Computed values

Ru$_3$GaAl$_2$ in No. 65 / DFT-HSE06 / DOS within ~0.4 eV of E$_F$: 0.608 states/eV per atom
MgHf$_3$Pd$_4$ in No. 123, neutral Hf-site vacancy (V$_{\mathrm{Hf}}$) (site 3 of 3), periodic cell with 32 atoms / r²SCAN+SOC / DOS within ~0.4 eV of E$_F$: 0.638 states/eV per atom
NbPd$_3$ in No. 194 / DFT-PBEsol / DOS within ~0.4 eV of E$_F$: 0.555 states/eV per atom / modulus of rigidity (Hill average): 93.10 GPa / VRH-averaged elastic modulus E: 245.5 GPa / C11: 387.4 GPa / C12: 159.6 GPa / C13: 139.5 GPa
3R-NbSe$_2$ / rev-vdW-DF2 / DOS within ~0.4 eV of E$_F$: 0.742 states/eV per atom
Mg$_2$RhAu in No. 123, Zn-on-Au substitution (Zn$_{\mathrm{Au}}$), 1 of 8 replaced / vdW-DF2 / DOS within ~0.4 eV of E$_F$: 0.320 states/eV per atom
BaAuIn$_2$Ge in No. 107 / DFT-HSE06 / DOS within ~0.4 eV of E$_F$: 0.285 states/eV per atom
Co$_2$VGe$_2$ in No. 139 / MS-PBEl / DOS within ~0.4 eV of E$_F$: 0.739 states/eV per atom / spin polarisation near the Fermi level: 15.85 % / maximum local spin moment: 2.046 μB
L12 CrPt3 in Pm-3m, Zr substituting for Pt, 1 in 24 / MS1 / DOS within ~0.4 eV of E$_F$: 0.850 states/eV per atom / spin polarisation near the Fermi level: 54.03 % / maximum local spin moment: 3.065 μB
La$_2$Pd$_6$B in No. 166, P-on-B substitution (P$_{\mathrm{B}}$), 1 of 4 replaced / r²SCAN+D3(BJ) / DOS within ~0.4 eV of E$_F$: 0.296 states/eV per atom
GaSn2As in I-42d / DFT-PBEsol / DOS within ~0.4 eV of E$_F$: 0.096 states/eV per atom / modulus of rigidity (Hill average): 25.60 GPa / VRH-averaged elastic modulus E: 65.43 GPa / C11: 72.15 GPa / C12: 38.01 GPa / C13: 37.07 GPa
ordered Hf$_{0.75}$Zr$_{0.25}$Co in No. 166, neutral antisite Co on the Hf sublattice (Co$_{\mathrm{Hf}}$) (site 2 of 2), periodic cell with 32 atoms / r²SCAN+rVV10 / DOS within ~0.4 eV of E$_F$: 0.425 states/eV per atom / spin polarisation near the Fermi level: 63.03 % / net spin magnetisation per cell: 17.25 μB / maximum local spin moment: 2.176 μB
In2GaTe3 in P-3m1, neutral In interstitial, 24-atom cell / optB86b-vdW / DOS within ~0.4 eV of E$_F$: 0.436 states/eV per atom
NiPdAl2Pb2 in P-4m2 / DFT (LDA) / DOS within ~0.4 eV of E$_F$: 0.344 states/eV per atom
Ba$_3$LaTa$_2$O$_9$ in No. 164 / r²SCAN-L / DOS within ~0.4 eV of E$_F$: 0.220 states/eV per atom
In$_3$AsSb$_2$ in No. 12 / DFT-HSE06 / DOS within ~0.4 eV of E$_F$: 0.311 states/eV per atom
LiIrPb$_2$O$_6$ in No. 146 / DFT-PBEsol / DOS within ~0.4 eV of E$_F$: 0.382 states/eV per atom
Mg$_{14}$CrGa in No. 187, neutral Mg-site vacancy (V$_{\mathrm{Mg}}$) (next to 2 Ga and 10 Mg), periodic cell with 32 atoms / DFT (LDA) / DOS within ~0.4 eV of E$_F$: 0.386 states/eV per atom / spin polarisation near the Fermi level: -6.14 % / maximum local spin moment: 4.311 μB
Pd$_7$BiAs$_2$ in No. 69, Au-on-Pd substitution (Au$_{\mathrm{Pd}}$) (4-fold site), 1 of 21 replaced / DFT-PBEsol / DOS within ~0.4 eV of E$_F$: 0.473 states/eV per atom
NbMoSi in No. 157, Ga-on-Si substitution (Ga$_{\mathrm{Si}}$) (9-fold site), 1 of 9 replaced / BEEF-vdW / DOS within ~0.4 eV of E$_F$: 0.499 states/eV per atom
Mg$_2$ScPd in No. 63, Ca-on-Mg substitution (Ca$_{\mathrm{Mg}}$), 1 of 12 replaced / TM / DOS within ~0.4 eV of E$_F$: 0.671 states/eV per atom
Ni3Cu in P4/mmm / DFT-r2SCAN / DOS within ~0.4 eV of E$_F$: 0.999 states/eV per atom / spin polarisation near the Fermi level: -68.76 % / maximum local spin moment: 0.803 μB
CaPd$_2$Ga$_3$ in No. 191, Zn-on-Ga substitution (Zn$_{\mathrm{Ga}}$), 1 of 18 replaced / DFT-HSE06 / DOS within ~0.4 eV of E$_F$: 0.350 states/eV per atom
TaCr2 in Fd-3m, Pb substituting for Cr, 1 in 16 / LAK / DOS within ~0.4 eV of E$_F$: 0.757 states/eV per atom
Heusler TiCo$_2$Al, Rh-on-Co substitution (Rh$_{\mathrm{Co}}$), 1 of 16 replaced / r²SCAN+rVV10 / DOS within ~0.4 eV of E$_F$: 0.341 states/eV per atom / net spin magnetisation per cell: 8.001 μB / maximum local spin moment: 0.940 μB